Calculated properties

P42/nmc tetragonal ZrO2 containing 6.25% cerium on the metal sites, lattice-matched to the polar phase's (111) plane under +1% biaxial strain, own minimum-energy orientation, cation disorder from a single Zr30Ce2O64 SQS
functional: r2SCAN
remark: the same calculation in r2SCAN+rVV10 missed its lab check
mean static dielectric constant at fixed strain: 67.5
clamped out-of-plane static dielectric constant, with the fourfold axis tilted about 55° from the normal: 41.5
smallest principal component of the clamped static dielectric tensor: 19.0
ε_2^S (static, ε_1^S ≤ ε_2^S ≤ ε_3^S, principal values): 55.2
largest principal static dielectric constant at fixed strain: 128.3

monoclinic (P21/c) Hf0.5Zr0.5O2 with Gd on 12.5% of the cation sites and Ta on 12.5% of the cation sites, stress-free, one quasi-random Hf12Zr12Gd4Ta4O64 cell
functional: HSE06
mean static dielectric constant at fixed strain: 19.4
smallest principal component of the clamped static dielectric tensor: 16.0
ε_2^S (static, ε_1^S ≤ ε_2^S ≤ ε_3^S, principal values): 20.0
largest principal static dielectric constant at fixed strain: 22.1

Er-doped monoclinic ZrO2 (P21/c) with Er on 6.25% of cation sites and charge-compensating vacancies on 1.56% of O sites, lattice-matched to the polar phase's (001) plane under +2% biaxial strain, own minimum-energy orientation, cation disorder from a single Zr30Er2O63 SQS
functional: LDA
remark: not checked against measurements
mean static dielectric constant at fixed strain: 18.9
clamped out-of-plane static permittivity, with the long and twofold axes both in the film plane: 21.2
one third of the trace of the optical dielectric tensor: 5.17
smallest principal component of the clamped static dielectric tensor: 16.3
ε_2^S (static, ε_1^S ≤ ε_2^S ≤ ε_3^S, principal values): 19.1
largest principal static dielectric constant at fixed strain: 21.2

P42/nmc tetragonal Hf0.5Zr0.5O2 containing 3.12% titanium on the metal sites, no applied stress, one SQS realization with cell contents Zr16Hf15TiO64
functional: r2SCAN+rVV10
remark: this method missed its lab check; functionals disagree widely
mean static dielectric constant at fixed strain: 57.9
smallest principal component of the clamped static dielectric tensor: 18.2
ε_2^S (static, ε_1^S ≤ ε_2^S ≤ ε_3^S, principal values): 76.5
largest principal static dielectric constant at fixed strain: 79.1